We ran r2SCAN on Ti15VSi16 (titanium vanadium silicide) (Cm) and found that its volume is 14.6 Å^3/atom. When Nb2VC2 (niobium vanadium carbide) (C2/m) is calculated with PBEsol, the shear modulus μ is 140 GPa and the E-modulus is 352 GPa. When Be2GeSiN4 (I-4) is calculated with DD-RSH-CAM with spin-orbit coupling, the calculated energy band gap is 5.50 eV. We ran r²SCAN+U+rVV10 on BaSrNiWO6 (F-43m) and found that its ΔEf is -2.64 eV atom⁻¹.